Compound	Case	Theory	Remark	Result
(OH + H)/Si₀.₅Ge₀.₅(100) (one Si–OH and one Ge–H per dimer, alternate sides of the row)	etch step (*Ge)(*GeH)(*Si)Si(OH) + HF(g) + HF(g) → (*GeH)(*Si)SiF(OH) + *GeH + HF(g) (HF breaking the Si-Ge back bond, with a second HF as the proton's relay), target Si bound before the step to O at 1.66 Å, another Si at 2.36 Å and two Ge neighbours at 2.39 and 2.47 Å, 2.39 Å bond severed, in-plane cell area 1.22 nm²	transition-state theory on HSE06-D3(BJ)//r2SCAN+rVV10 with a ωB97M-V cluster correction	r2SCAN+rVV10 missed its lab check on barriers; one random arrangement of the alloy	log10 of the rate constant in s⁻¹ for passage from the adsorbed state through the TS at 25 °C -17.8; log10 of the rate constant in s⁻¹ for passage from the adsorbed state through the TS at 250 °C -4.6; log10 of the rate constant in s⁻¹ for passage from the adsorbed state through the TS at 600 °C 2.4
hydrogen-terminated Si(001)-2×1 surface, in-plane strain −1.5% (positive = tensile)	reaction H* + H* → H2(g) (recombinative desorption) with one atom from each of two neighbouring top atoms that aren't dimerised (SiH-H and SiH-H), in-plane supercell area 2.29 nm²	transition-state theory on rev-vdW-DF2//r2SCAN+rVV10	r2SCAN+rVV10 missed its lab check on barriers; a lower path may exist	log10[k(400 °C)/s⁻¹] -5.3; log10[k(600 °C)/s⁻¹] -1.0; log10[k(800 °C)/s⁻¹] 1.7; log10[k(1000 °C)/s⁻¹] 3.6